Simulation summary

The reaction O-Zr(C5H5)(NMe2)2* + O3 → O-Zr(C5H5)(NMe2)(NMeCH2-OOOH)* (oxidant's insertion; following O-H* + ZrCp(NMe2)3 → O-Zr(C5H5)(NMe2)2* + HNMe2; the grafted Zr is bonded to one O of the surface) on alpha-cristobalite SiO2 (101) surface, single silanol coverage 4.9 /nm² (1.63 nm² cell) was studied in rev-vdW-DF2//r2SCAN+rVV10 (remark: not checked against measurements; a lower path may exist; one determinant describes ozone poorly), where its apparent barrier referenced to separated reactants equals -0.43 eV and its backward reaction barrier equals 1.50 eV.
Within optB88-vdW//r2SCAN+rVV10, the reaction HfI4 → HfI3* + I* at a full inhibitor layer of bis(dimethylamino)dimethylsilane (bound by SiMe2(NMe2)2 → SiC4H12N* + C2H6N*; 1.3 per nm²) on bare W(110) (1.48 nm² cell) (remark: not checked against measurements; the inhibitors move aside, over an unknown barrier; the top may be a constrained point on the way into the layer) is found to have a transition-state energy referenced to the reactants at infinite separation of 0.80 eV and a transition-state destabilization by the inhibitor (positive if raised), inhibited minus uninhibited surface at their respective best sites of 5.27 eV.
The reaction N-H* + MoCl5 → N-MoCl4* + HCl at a full inhibitor layer of CF3C2H4SH (bound by CF3C2H4SH + NH2* → C3H4SF3* + NH3; 3.4 per nm²), less one molecule per cell, on amorphous Si3N4 with 4.3×10¹⁴ cm⁻² NH2 and 4.3×10¹⁴ cm⁻² NH (1.16 nm² cell) was studied in optB88-vdW//r2SCAN+rVV10 (remark: not checked against measurements; from a constrained structure, not a true saddle; its edge-sharing tetrahedra may be unusually reactive; one patch of a glass that a learned potential made; the reference layer relaxed to a lower form; the slab has a lower form), where its transition-state energy referenced to the reactants at infinite separation equals -0.31 eV, its activation barrier from the adsorbed state equals 0.92 eV and its transition-state destabilization by the inhibitor (positive if raised), inhibited minus uninhibited surface at their respective best sites equals 0.71 eV.